- Ag2SiTe3 (010) (space group Imm2), 19.4 Å slab: SCAN work function 4.8 eV
- TaMnTe2 (space group P21/c), atomically thin sheet, 1 ML: r²SCAN+D3(BJ) (remark: doubtful) work function 4.3 eV
- NbPd (100) (space group C2/m), 9.1 Å slab: DFT-r2SCAN work function 4.4 eV
- 4H-silver (10-11), 4.2 Å slab: DFT-PBEsol work function 4.7 eV [expt.: Ag (Fm-3m): work function = 4.7 eV (clean surface)]
- Sc4ZrPd5 (space group P4/mmm), (110) surface, 9.1 Å film: mTASK work function 2.9 eV
- AgCu7 (100) (space group I4/mmm), 9.1 Å slab: DFT (LDA) work function 4.8 eV
- ScTaCo2Bi2 (space group Pmn21), (100) surface, 6.4 Å film: DFT-PBEsol work function 4.1 eV
- NbSn2S6 (space group P-31m), atomically thin sheet, 3 layers thick: DFT-r2SCAN (remark: doubtful: the cells may differ in a second way, such as a distortion that only some of them made, so their differences needn't come from the stated change) work function 6.1 eV